Q: What does diffusion Monte Carlo on cohesion (with LDA's fixed nodes) give for ScI2Cl (C2/m)?
A: The cohesive energy E_coh from diffusion quantum Monte Carlo is 3.73 eV per atom.